DFT results

At the PBEsol level, Ga-site Ge (Ge_Ga) in monoclinic Ga2Zn4Ba3 [C2/m] (25% Ge doping) shows a density of states within about 0.4 eV of the Fermi level of 0.822 states/eV per atom. At the revTPSS level, the neutral Si vacancy (V_Si) in tetragonal Ru2YbSi2 [I4/mmm] (supercell of 25 atoms) shows a density of states within about 0.4 eV of the Fermi level of 0.600 states/eV per atom. According to r2SCAN, tetragonal GaNiPdMn [I-4m2] has a density of states within about 0.4 eV of the Fermi level of 0.383 states/eV per atom, a spin polarisation near the Fermi level of -4.38 % and a largest spin moment on one atom of 3.934 μB. According to r2SCAN, a neutral Zr vacancy in Zr2C [P-3m1] (27-atom cell) has a density of states within about 0.4 eV of the Fermi level of 0.742 states/eV per atom. According to HSE06, Mg-site Sn (Sn_Mg) (4-fold site) in orthorhombic AlIn4Mg3Ba2 [C222] (site fraction 1/9) has a density of states within about 0.4 eV of the Fermi level of 0.359 states/eV per atom. At the optPBE-vdW level, hexagonal Nb2HfN3 [P-6m2] shows a density of states within about 0.4 eV of the Fermi level of 0.290 states/eV per atom. At the PBEsol level, a neutral Ge vacancy (site 8 of 8) in SnGe2 [Pmm2] (24-atom cell) shows a density of states within about 0.4 eV of the Fermi level of 0.269 states/eV per atom. According to r2SCAN, Li substituting for Pd in CaPd4Ge2 [P42/mnm] (1 in 16) has a density of states within about 0.4 eV of the Fermi level of 0.434 states/eV per atom. At the LDA level, O-site C (C_O) in monoclinic Sc5O2 [C2/c] (12.5% C doping) shows a density of states within about 0.4 eV of the Fermi level of 1.109 states/eV per atom. At the MS2 level, B2 NiMn [Pm-3m] shows a density of states within about 0.4 eV of the Fermi level of 0.568 states/eV per atom, a spin polarisation near the Fermi level of -42.64 % and a largest spin moment on one atom of 3.729 μB. At the LDA level, orthorhombic In5N2PAs2 [Imm2] shows a density of states within about 0.4 eV of the Fermi level of 0.054 states/eV per atom. At the r2SCAN level, the neutral Mo vacancy (V_Mo) (site 3 of 3) in orthorhombic MnMo5Nb6 [Immm] (supercell of 24 atoms) shows a density of states within about 0.4 eV of the Fermi level of 0.757 states/eV per atom. At the optPBE-vdW level, Ge-site Nb (Nb_Ge) in L12 Ni3Ge [Pm-3m] (site fraction 1/8) shows a density of states within about 0.4 eV of the Fermi level of 0.596 states/eV per atom. According to HSE06, a neutral Co-on-B antisite in Sc2Co6B [Fm-3m] (36-atom cell) has a density of states within about 0.4 eV of the Fermi level of 0.303 states/eV per atom, a spin polarisation near the Fermi level of -10.83 %, a net spin moment of the cell of 29.88 μB and a largest spin moment on one atom of 2.007 μB. According to HSE06, tetragonal Sn4Sr3Sb [I4/mcm] has a density of states within about 0.4 eV of the Fermi level of 0.429 states/eV per atom. At the TM level, cubic Ta4BaLi3O12 [Im-3] shows a density of states within about 0.4 eV of the Fermi level of 0.139 states/eV per atom. At the PBEsol level, the neutral Rh vacancy (V_Rh) in cubic InNiRhZr [F-43m] (supercell of 32 atoms) shows a density of states within about 0.4 eV of the Fermi level of 0.752 states/eV per atom. According to r2SCAN, ZrPdIn5 [P4/mmm] has a density of states within about 0.4 eV of the Fermi level of 0.446 states/eV per atom. At the PBEsol level, orthorhombic Al2Ag3Sr [Cmcm] shows a density of states within about 0.4 eV of the Fermi level of 0.393 states/eV per atom. At the r²SCAN+SOC level, Au-site Ga (Ga_Au) in tetragonal AuPtRhTi [I-4m2] (site fraction 1/8) shows a density of states within about 0.4 eV of the Fermi level of 0.502 states/eV per atom. At the r²SCAN+SOC level, Pd4Au2Cu5 [C2/m] shows a density of states within about 0.4 eV of the Fermi level of 0.389 states/eV per atom. At the r2SCAN level, Zr-site Mo (Mo_Zr) in tetragonal AuRh2Zr2 [P4/mbm] (site fraction 1/12) shows a density of states within about 0.4 eV of the Fermi level of 0.655 states/eV per atom. According to PBEsol, neutral In on the Ca site (In_Ca) in tetragonal Ga4InPt3Ca2 [P-4m2] (supercell of 30 atoms) has a density of states within about 0.4 eV of the Fermi level of 0.439 states/eV per atom. At the HSE06 level, Te-site vanadium in orthorhombic Ag2TeSe4 [Pbam] (site fraction 1/4) shows a density of states within about 0.4 eV of the Fermi level of 0.240 states/eV per atom, a spin polarisation near the Fermi level of 14.16 %, a net spin moment of the cell of 1.277 μB and a largest spin moment on one atom of 1.910 μB. According to HSEsol, Cu-site Ni (Ni_Cu) in rhombohedral AlCu2PtSc4 [R-3m] (site fraction 1/8) has a density of states within about 0.4 eV of the Fermi level of 0.491 states/eV per atom. At the r2SCAN level, Ge-site Bi (Bi_Ge) (5-fold site) in orthorhombic Pt4TaY2Ge3 [C222] (site fraction 1/9) shows a density of states within about 0.4 eV of the Fermi level of 0.494 states/eV per atom. According to HSE06, Al-site Zn (Zn_Al) in rhombohedral Al3PtLa2 [R-3m] (site fraction 1/12) has a density of states within about 0.4 eV of the Fermi level of 0.461 states/eV per atom. At the PBEsol+D3(BJ) level, Sn substituting for Ge (10-fold site) in LaGe5 [Immm] (1 in 20) shows a density of states within about 0.4 eV of the Fermi level of 0.422 states/eV per atom. At the PBEsol level, cubic GaNi2Mg3 [Fd-3m] shows a density of states within about 0.4 eV of the Fermi level of 0.459 states/eV per atom. According to r2SCAN, neutral Sn on the Cu site (Sn_Cu) (site 1 of 6) in orthorhombic Sn4Cu11Ni [Pmm2] (supercell of 32 atoms) has a density of states within about 0.4 eV of the Fermi level of 0.269 states/eV per atom. According to r2SCAN, tetragonal PtNi3La2Ge4 [P-4m2] has a density of states within about 0.4 eV of the Fermi level of 0.584 states/eV per atom. According to v2-sregTM, a neutral O interstitial in PtNi6Sn [P-6m2] (24-atom cell) has a density of states within about 0.4 eV of the Fermi level of 1.260 states/eV per atom, a spin polarisation near the Fermi level of -19.13 %, a net spin moment of the cell of 4.138 μB and a largest spin moment on one atom of 0.270 μB.